TiSnS2 (R-3m)
functional: r²SCAN
ε2^inter(0.5 eV): 24
ε2^inter(0.75 eV): 31
ε2^inter(1 eV): 21
ε2^inter(1.25 eV): 16
ε2^inter(1.5 eV): 14
ε2^inter(2 eV): 8.9